Simulation summary

| compound | space group | theory | V/N [A^3/atom] |
|---|---|---|---|
| Y4TiO4Se4 | C2/m | r²SCAN | 19.1 |